First-principles data

crystal; symmetry; system; theory; remark; result
Ta3Al2C; P4132; crystal structure from r2SCAN; r2SCAN + SOC + Boltzmann transport with a constant relaxation time; the same calculation in r2SCAN missed its lab check on Hall coefficients for a constant mean free path; ordinary Hall effect (OHE) coefficient at 295 K (weak field, negative for electrons) -6.58 ×10⁻¹⁰ m³/C
wurtzite gallium nitride; -; Ti at an interstitial site (Ti_i), charge +3, spin 1/2, about Cs symmetry, nucleus: N with 1 Ti at 1.83 Å and 3 Ga at 1.98 to 2.05 Å, 1.83 Å from the atom with the most spin; HSE06; -; "¹⁴N HFC principal value A_ii (lowest in magnitude) -2.86 MHz; intermediate-magnitude principal value of the ¹⁴N hyperfine tensor -4.86 MHz; principal ¹⁴N hyperfine coupling constant of largest magnitude -5.64 MHz; core-polarization contribution to the ¹⁴N isotropic hyperfine coupling constant 2.17 MHz"
reaction GeCl2(PH3)(g) + e⁻ → GeCl2⁺(g) + PH3(g) + 2e⁻; -; -; CCSD(T)//ωB97X-D3(BJ); not checked against measurements; thermochemical reaction threshold ΔE(0 K) 10.51 eV
O vacancy with added N near the interface of orthorhombic Hf0.5Zr0.5O2(100) on amorphous SiO2; -; 0.7 Å deep in the o-phase Hf0.5Zr0.5O2, relative to interface 1; HSE06; "one site in one model; includes a wider rearrangement of the stack; this method missed its lab check"; "ε(+3/+1) − E_VBM (orthorhombic Hf0.5Zr0.5O2) 2.45 eV; ε(+1/-1) − E_VBM (orthorhombic Hf0.5Zr0.5O2) 2.87 eV"
hydroxylated α-Al2O3(0001), with 15.3 bridging OH per nm²; -; "band of the skeletal bend at CH bonded to two C and Hf (the lower in wavenumber of 2 such; one mode per cell) at the reacting site after the step O-H* + Hf(MeCp)2Me(OMe) → O-Hf(MeCp)2(OMe)* + CH4, 1.4 nm² cell"; PBEsol; "not checked against measurements; the product may have lower forms; rough, from few k-points"; sum of the two in-plane components of the infrared intensity per cell 36 km/mol
InGaZnO4 (amorphous, quench rate = 270 K/ps); -; "O atom (bonded to 2 In and 1 Ga; 3.64 Å from the defect) at an O vacancy (charge +2; the missing O was bonded to 2 In and 1 Ga; nearest metals Ga at 2.1 Å, In at 2.4 Å, In at 2.8 Å, Ga at 3.5 Å and In at 3.8 Å)"; LAK on r2SCAN geometries; "such values missed their lab check; a learned potential made the glass; includes a lasting rearrangement of the glass"; ¹⁷O quadrupole coupling constant (C_Q) 4.55 MHz
cadmium at the (11-21)[1-100] symmetric tilt grain boundary in hcp titanium; -; Ti substitutional site, 1.8 Å off the boundary plane, 1 solute/0.74 nm²; r2SCAN; this method missed its lab check; segregation energy relative to a substitutional site in bulk Ti (negative = favorable segregation) -0.04 eV
alpha-quartz silica; P3221; Ge–As defect pair (GeSi–AsSi), charge 0, spin 1/2, about C1 symmetry, nucleus: Ge with 4 O at 1.71 to 1.75 Å, part of the defect, 3.0 Å from the atom with the most spin; PBEsol on HSE06 geometries; "this charge is never the stable one; the isotropic part lacks core polarization"; "isotropic ⁷³Ge hyperfine constant 6.95 MHz; ⁷³Ge dipolar hyperfine constant T (A∥ = a_iso + 2T) 0.24 MHz"
CF3C(O)2CHC(CF3)O on Rh(211); -; -; optB88-vdW//rev-vdW-DF2; the same calculation in rev-vdW-DF2 missed its lab check; ΔE_form (ref. H2O(g), CH4(g), HF(g), H2(g)) 8.60 eV
(111)-oriented SrTiO3/SrSnO3 perovskite superlattice; -; 3/1 cation-layer stacking, stress-free C2/m structure, a_pc ≤ b_pc ≤ c_pc, monodomain, fixed strain, T = 0 K; r2SCAN+rVV10 with PBEsol's Born charges and ε∞; "this method missed its lab check; omits the quantum motion that keeps real SrTiO3 non-polar"; "relative permittivity perpendicular to the layers, evaluated between ±1 MV/cm 57.5; field-induced out-of-plane polarization at 1 MV/cm 5.00 μC/cm2; energy-storage density W at E = 1 MV/cm (E ⊥ layers) 2.49 J/cm³"
first intermediate of Si-N bond cleavage by NH2O⁻ in the silicon nitride cluster model Si(NH2)3-NHSiH3 in aqueous solution; -; "3 further explicit waters, etchant at 1 mol/L, associative path; at this point: adduct"; ωB97M-V/SMD//B3LYP-D4; -; "Si-N WBO (bond to leaving group) 0.69; IAO partial charge of the central Si 1.69 e; IAO-derived partial atomic charge on the N being displaced -1.17 e; Wiberg bond order of the new Si–O bond 0.48"
gaseous WCl5(NHMe2)⁻; -; triplet, anion of: pentachloro(dimethylamine)tungsten; ωB97X-D3(BJ); -; "length of the shortest bond between central W and ligand Cl 2.316 Å; longest center-to-ligand W–Cl distance 2.399 Å; distance between W and N 2.293 Å; smallest angle between two W–Cl bonds at the same W atom 87 °; largest Cl–W–Cl bond angle 175 °; smallest Cl–W–N valence angle 79 °"
F_i in the Mo(110)-electrode/amorphous SiO2/Mo(110)-electrode stack with 1.8 nm⁻² of excess O; -; at interface 1, 1.7 Å away from the last atomic plane of the electrode, 8.9×10¹³ cm⁻²; HSE06; "one site in one model; includes a wider rearrangement of the stack; not checked against measurements"; E_f at the electrode's E_F (F2 molecule reference) -4.16 eV
gaseous IrOCl; -; name: chlorooxoiridium; ωB97X-D3(BJ); -; vibrational zero-point energy 0.100 eV
loss of a C atom from CCN* to the Si-terminated TaSi2(10-12) surface, leaving CN* + C*; -; -; optB88-vdW//rev-vdW-DF2; "the same calculation in rev-vdW-DF2 missed its lab check; the surface itself rearranges"; forward activation barrier from the adsorbed reactant 1.35 eV
CH3OH adsorbate on the mixed molybdenum/nitrogen termination of beta-Mo2N(001); -; -; detailed balance with unit sticking on r2SCAN+rVV10//rev-vdW-DF2; the same calculation in rev-vdW-DF2 missed its lab check on binding energies; "log10 k_des(200 °C) in s⁻¹ 5.2; log10 k_des(300 °C) in s⁻¹ 7.1; log10 k_des(400 °C) in s⁻¹ 8.3"